Q: What does DFT-PBEsol give for ordered Sb2Se0.5S2.5 [P2_1/m]?
A: The average nearest-neighbor distance at the 7-coordinate Sb site is 2.909 Å.